Simulation summary

1. amorphous SiO2 surface carrying 4.1 × 10¹⁴ OH/cm², band of the Si-O stretch of OH bonded to Si (mixed with the bend of OH bonded to Si; motion of the slab's own bonds; one mode per cell) at the reacting site after the step O-H* + (O)2MoCl3* → (O)3MoCl2* + HCl (earlier: MoCl5 binds at O-H and loses Cl as HCl, then the grafted group loses Cl as HCl to another O-H), 1.5 nm² surface cell: r2SCAN+rVV10 (remark: one small patch, and a learned potential made the glass; the product may have lower forms) mean internuclear distance r of the bonds taking part in the stretch 1.611 angstrom, k_∥ (Cartesian, interatomic, along the bond) 29.5 eV/Å², weight of the assigned motion in the band 35 %